{"compound": "Li5BiO5", "space_group": "C2/m, no. 12", "method": "HSE", "electron band mass [m0]": 0.55}
{"compound": "C6H6N4O2", "space_group": "P-1, no. 2", "system": "-3% isotropic strain within the (001) plane", "method": "rVV10", "remark": "doubtful", "electron band mass [m0]": 2.20}
{"compound": "PbZnS2", "space_group": "P3m1, no. 156", "system": "under 2 GPa", "method": "GGA-PBEsol", "electron band mass [m0]": 0.39}
{"compound": "Sr2SnCl8", "space_group": "C2/m, no. 12", "method": "GGA-PBEsol", "remark": "doubtful", "electron band mass [m0]": 0.69}
{"compound": "GaAl3As2P2", "space_group": "Pm, no. 6", "method": "GGA-PBEsol", "remark": "doubtful", "electron band mass [m0]": 0.33}
{"compound": "ScAgSe2", "space_group": "P-3m1, no. 164", "system": "ε_biax = +2.25% in the (10-10) plane, all other strains zero", "method": "mBEEF", "remark": "doubtful", "electron band mass [m0]": 0.82}
{"compound": "HgScAlSe2Te2", "space_group": "C2", "method": "HSE", "electron band mass [m0]": 0.24}
{"compound": "Cd4Mg2SeTe5", "space_group": "Cm, no. 8", "system": "lattice fixed to that of Hg4Mg2SeTe5", "method": "r²SCAN", "electron band mass [m0]": 0.13}
{"compound": "AgZnNbO4", "space_group": "I-4, no. 82", "system": "ε_biax = +1.5% in the (001) plane, all other strains zero", "method": "SG4", "electron band mass [m0]": 0.63}
{"compound": "rhombohedral perovskite potassium niobate", "system": "-4.5% isotropic strain within the (11-20) plane", "method": "LDA", "electron band mass [m0]": 0.40}
{"compound": "Cs2PdSe2", "space_group": "Immm, no. 71", "method": "LDA", "electron band mass [m0]": 0.85}
{"compound": "BaMg3O4", "space_group": "Cmmm", "method": "r²SCAN+rVV10", "electron band mass [m0]": 0.32}